MACE-MPA-0 (machine-learned potential) predicts that orthorhombic In₃P₂Sb [No. 44] has an elastic Debye temperature of 229.2 K.
PET-OMat-S (machine-learned potential) predicts that monoclinic HfTiW₂N₄O₄ [No. 8] has a volume of 13.6 Å³ per atom.
GGA-PBEsol gives orthorhombic PdVSi₂ [No. 26] a density of states within about 0.2 eV of the Fermi level of 0.695 states/eV per atom.
DFT-LDA predicts that cubic CuNi₄FeS₈ [No. 216] (remark: doubtful: it includes the strain energy of another functional's geometry) has a formation energy of -0.65 eV per atom.
GGA-PBEsol gives rhombohedral SnSi₃C₄ [No. 160] a formation energy of 0.88 eV per atom.
GGA-PBEsol gives 2H-copper gallium oxide (+2% isotropic strain within the (0001) plane) a lattice constant a of 3.030 Å, a lattice constant c of 11.31 Å, a density of 6.106 g/cm³, a mean distance to the nearest neighbour of 1.880 Å, a shortest distance from O to its first shell of neighbours of 1.837 Å and a longest distance from O to its first shell of neighbours of 2.010 Å. When unstrained CuGaO2 (R-3m) is measured, the density is 6.034 g/cm³ (X-ray).
MEAM (force field) predicts that titanium nitride (-4.5% isotropic strain within the (001) plane) (remark: without LO-TO splitting) has a highest zone-center phonon frequency of 599 cm⁻¹.
GGA-PBEsol predicts that CaI2 [Pnnm] (+0.8% uniaxial strain along [010]) has a longest distance from I to its first shell of neighbours of 3.131 Å and a mean transverse strain of -0.326 %.